DFT results

| formula | space group | case | functional | result |
|---|---|---|---|---|
| monoclinic AlCsAs2S5 | C2 | - | r2SCAN+rVV10 | lowest optical vibration at Γ 36 cm⁻¹; highest vibration at Γ, without the longitudinal shift 460 cm⁻¹ |
| rhombohedral Au3LaI6 | R-3 | - | r2SCAN+rVV10 | volume 38.9 Å³ per atom |
| monoclinic FeSiF6 | C2 | - | r2SCAN+U | density 3.78 g/cm³; energy above competing phases 17 meV/atom |
| Co2VSi | Fm-3m | double counting: fixed, kelvin: 600 | PBEsol+DMFT at 600 K with a fixed double counting, paramagnetic | paramagnet's gap by DMFT 0.0 eV; mass enhancement by DMFT 1.9; electronic heat capacity coefficient γ by DMFT, per formula unit 39.6 mJ/(mol K²); paramagnet's largest lasting local moment along one axis by DMFT 0.5 μB; largest instantaneous local moment along one axis by DMFT 1.84 μB |
| Cs2CaBr4 | I4/mmm | no spin | r2SCAN+rVV10 | formation energy -2.19 eV per atom |
| monoclinic Ta4UC5 | C2/m | - | r²SCAN | formation energy -0.65 eV per atom |
| NaPtBi | P213 | - | r²SCAN | density 8.90 g/cm³; cohesive energy 3.28 eV/atom; states at Fermi level 0.29 per eV per atom |
| elpasolite LaNaCs2I6 | - | - | HSEsol | formation energy -1.65 eV per atom |